Calculations on the reaction Ga-O-H* + SiH3(NiPr2) → Ga-O-SiH3* + HNiPr2 (next cycle's ligand exchange; following O-H* + GaMe3 → O-GaMe2* + CH4 and then O-GaMe2* + H2O → O-GaMe(OH)* + CH4 and then O-GaMe(OH)* + H2O → O-Ga(OH)2* + CH4; the grafted Ga is bonded to one O and one OH of the surface) on α-cristobalite SiO2(101) with 4.9 single silanols per nm² (1.63 nm² cell) with transition-state theory on r2SCAN+rVV10 (remark: this method missed its lab check on barriers; a barrierless path may exist; the reference surface relaxed to a lower form; the starting fragment isn't quite the equation's) yield a lg k, k in s⁻¹, for barrier crossing from an intermediate at 100 °C of 1.9, a lg k, k in s⁻¹, for barrier crossing from an intermediate at 200 °C of 4.0, a lg k, k in s⁻¹, for barrier crossing from an intermediate at 300 °C of 5.4 and a lg k, k in s⁻¹, for barrier crossing from an intermediate at 400 °C of 6.3.